According to r2SCAN on HSE06 geometries, vanadium substituting for Si next to P substituting for C in 4H-SiC (4H polytype, charge +1, spin 1/2, on the quasi-cubic site of C and the quasi-cubic site of Si, about Cs symmetry, nucleus: Si with 3 C at 1.86 to 1.87 Å and 1 P at 2.17 Å, 3.76 Å from the atom with the most spin, mean of 2 alike) (remark: the isotropic part lacks core polarization) has an A_iso(²⁹Si) of -11.7 MHz and an anisotropic ²⁹Si hyperfine constant b (A∥ = a + 2b) of -1.24 MHz.